Calculated properties

Within DFT (PBEsol), Ta3Mo2 (space group I4/mmm) is found to have a density of states within about 0.2 eV of the Fermi level of 0.820 states/eV per atom, a shear modulus (Hill average) of 72.00 GPa, a Young's modulus (Hill average) of 196.1 GPa, an elastic constant C11 of 380.2 GPa, an elastic constant C12 of 158.4 GPa and an elastic constant C13 of 171.6 GPa.

Within HSE06 hybrid DFT, 1T-MoTe$_2$ (in the VTe$_2$ lattice) is found to have a density of states within about 0.2 eV of the Fermi level of 0.331 states/eV per atom and a mean Fermi velocity of 2.628 10⁵ m/s.

Within r2SCAN meta-GGA, Y$_2$PtAg (space group Amm2) is found to have a density of states within about 0.2 eV of the Fermi level of 0.612 states/eV per atom and a mean Fermi velocity of 4.678 10⁵ m/s.

TaNbMo6 (space group Amm2) was studied in DFT (PBEsol), where its density of states within about 0.2 eV of the Fermi level equals 0.510 states/eV per atom, its shear modulus (Hill average) equals 119.8 GPa, its Young's modulus (Hill average) equals 311.5 GPa, its Poisson's ratio (Hill average) equals 0.301, its longitudinal speed of sound in a polycrystal equals 6.138 km/s and its transverse speed of sound in a polycrystal equals 3.277 km/s.

Within HSE06 hybrid DFT, Ti3ReNi2 (space group P4/mmm) is found to have a density of states within about 0.2 eV of the Fermi level of 0.704 states/eV per atom.

Au$_2$Pd (space group I4/mmm) was studied in HSE06 hybrid DFT, where its density of states within about 0.2 eV of the Fermi level equals 0.201 states/eV per atom and its mean Fermi velocity equals 12.31 10⁵ m/s.

CaLaRh$_2$ (space group Fm$\bar{3}$m) was studied in r2SCAN meta-GGA, where its density of states within about 0.2 eV of the Fermi level equals 0.471 states/eV per atom, its mean Fermi velocity equals 6.023 10⁵ m/s, its Drude plasma energy (mean over directions) equals 5.011 eV and its resistivity times mean free path, ρλ (mean over directions) equals 13.20 10⁻¹⁶ Ω m².

Within optB88-vdW, CaSc$_2$Rh$_3$ (space group P4/mmm) (in the CaSc$_2$Pt$_3$ lattice) is found to have a density of states within about 0.2 eV of the Fermi level of 0.419 states/eV per atom.